Simulation summary

crystal & space group & system & functional & largest shift of a host atom [Å] \\
\hline
LaScNb2O8 & I-4 & neutral Cu interstitial, 24-atom cell & GGA-PBE & 0.185 \\
Ta3CN2 & P-6m2 & neutral H interstitial, 24-atom cell & GGA-PBE & 0.047 \\
Lu$_2$TaNbO$_8$ & No. 3 & neutral Cu interstitial, 24-atom cell & GGA-PBE & 0.232 \\
TaSiC$_2$ & No. 186 & neutral F interstitial, 32-atom cell & GGA-PBEsol & 0.194 \\
WMoS4 & P-3m1 & neutral Mo interstitial, 48-atom cell & PBE+D3(BJ) & 1.416 \\
HfTiN$_2$ & No. 123 & neutral N self-interstitial, 32-atom cell & r²SCAN & 0.676 \\
Ir3SnO8 & P2/m & neutral H interstitial, 24-atom cell & GGA-PBEsol & 0.273 \\
HfTaSi2 & R-3m & neutral Si interstitial, 28-atom cell & GGA-PBEsol & 0.936 \\
Cd2STe & R3m & neutral H interstitial, 28-atom cell & GGA-PBEsol & 0.926 \\
trigonal tellurium & No. 152 & neutral Cu interstitial, 27-atom cell & PBE+D3(BJ) & 0.253 \\
chalcopyrite zinc germanium arsenide & No. 122 & neutral Ge self-interstitial, 32-atom cell & GGA-PBE & 1.702 \\
GeSi3O8 & C2 & neutral O interstitial, 24-atom cell & r²SCAN & 0.808 \\
CdHgSe$_2$ & No. 1 & neutral O interstitial, 24-atom cell & GGA-PBEsol & 0.788 \\
LaSi$_2$TaO$_8$ & No. 119 & neutral vacancy on the O sublattice (site 1 of 2), 36-atom cell & GGA-PBEsol & 0.177 \\
Ge$_3$N$_4$ (germanium nitride) & No. 220 & neutral Ge self-interstitial, 28-atom cell & GGA-PBE & 1.118 \\
LiC & Immm & neutral C interstitial, 32-atom cell & GGA-PBE & 0.999 \\
K2TiF6 & P-3m1 & neutral F interstitial, 27-atom cell & GGA-PBEsol & 0.671 \\
Cu$_2$Zn & No. 139 & neutral O interstitial, 27-atom cell & GGA-PBEsol & 0.223 \\
L10 PdZn & - & neutral H interstitial, 32-atom cell & GGA-PBEsol & 0.170 \\
GaP (gallium phosphide) & No. 166 & neutral Ga self-interstitial, 28-atom cell & LDA & 0.208 \\
TaCu & No. 166 & neutral H interstitial, 32-atom cell & GGA-PBE & 0.158 \\
Mg3SbBi & P3m1 & neutral Bi interstitial, under -0.8% of biaxial strain in the (0001) plane, 45-atom cell & GGA-PBEsol & 0.151 \\
CaIrO3 & Cmcm & neutral B interstitial, 30-atom cell & GGA-PBEsol & 0.378 \\
GeSiCSn & No. 186 & neutral vacancy on the C sublattice, 32-atom cell & r²SCAN & 0.596 \\
HfZr3O8 & Amm2 & neutral O vacancy (site 4 of 6), 24-atom cell & GGA-PBEsol & 0.078 \\
Na$_2$MnCl$_4$ & No. 55 & neutral vacancy on the Cl sublattice (4-fold site), 28-atom cell & GGA-PBEsol & 0.668 \\
Ge5Si & Cm & neutral Ge interstitial, under +1% of biaxial strain in the (001) plane, 30-atom cell & GGA-PBEsol & 0.183 \\
TaNbO$_5$ & No. 26 & neutral O self-interstitial, 28-atom cell & GGA-PBEsol & 0.493 \\
Sn$_9$Si$_3$O$_{16}$ & No. 21 & neutral vacancy on the O sublattice (site 5 of 6), 28-atom cell & r²SCAN & 0.378 \\
CsBi & No. 14 & neutral Cs self-interstitial, 32-atom cell & GGA-PBE & 1.363 \\
Sn3GeSi2N8 & Pm & neutral N vacancy (site 6 of 8), 28-atom cell & GGA-PBEsol & 0.786 \\
ZrWCB & No. 160 & neutral W self-interstitial, 28-atom cell & GGA-PBE & 1.788 \\